First-principles data

## MgBeC4 (space group Cmmm)
HSE06 results
remark: doubtful: it includes the strain energy of another functional's geometry
mixing energy relative to MgC2 and BeC2 in the P42/mnm structure: 4.968 meV atom⁻¹